Formula	Case	Theory	Remark	Result
breaking of the silicon–silicon bond in Si(OH)3-Si(OH)3 (a molecular model of silicon) by the OH⁻ ion in water	associative pathway, 3 additional explicit waters, etchant concentration 1 mol/L	ωB97M-V/SMD//B3LYP-D4	this method missed its lab check	relative electronic energy of the pre-reactive complex (separated reactants set to zero) -106.7 kJ mol⁻¹; E_el(TS1, Si-O formation) − E_el(separated reactants) -69.5 kJ mol⁻¹; electronic energy of the first intermediate (adduct) relative to the separated reactants -92.6 kJ mol⁻¹; E_elec of the Si–Si cleavage transition state TS2 relative to the sum of the isolated reactant energies -57.2 kJ mol⁻¹; ΔE_elec of INT2 (bond broken, new group on the center) vs. separated reactants -101.7 kJ mol⁻¹; electronic energy of TS3 (2 H transfers) relative to the separated reactants -79.0 kJ mol⁻¹
aqueous oxidation of the Si-Ge bond of SiH-Ge at a corner of a ten-atom cage cut from silicon and capped with H, as on a (111) face, with Si elsewhere (a cluster model of SiGe) by peracetic acid	3 extra explicit waters, c(etchant) = 1 mol/L, oxidation in one step	ωB97M-V/SMD//B3LYP-D4	this method missed its lab check	relative electronic energy of the pre-reactive complex (separated reactants set to zero) -33.8 kJ mol⁻¹; electronic energy of the transition state relative to the separated reactants (Si-O forms, Ge-O forms, Si-Ge breaks, O-O breaks and H transfer) 65.9 kJ/mol; E_el(product complex) − E_el(separated reactants) -438.0 kJ mol⁻¹